Simulation summary

DFT-PBEsol gives the band of the Si-O stretch of OH bonded to Si (the lower in wavenumber of 2 such; 2 modes per cell) at the reacting site after the step O-H* + Si(nPr)(OMe)3 → O-Si(OMe)3* + C3H8 on amorphous SiO2 with 4.1 OH per nm² (1.5 nm² cell) (remark: one small patch, and a learned potential made the glass; the product may have lower forms) an avg. bond length (stretching bonds) of 1.634 Å.

DFT-PBEsol predicts that the band of the C-C stretch of CH2 bonded to C and Ru (mixed with the C-C stretch of CH3 bonded to C; the lower in wavenumber of 2 such; one mode per cell) at the reacting site after the step Ru(dmbd)(CO)3 → Ru(dmbd)(CO)2* + CO (dmbd = 2,3-dimethylbutadiene) on β-Si3N4(0001) with 6.0 NH2/nm² and 6.0 NH/nm² (1.5 nm² cell) (remark: the product may have lower forms) has an avg. bond length (stretching bonds) of 1.446 Å.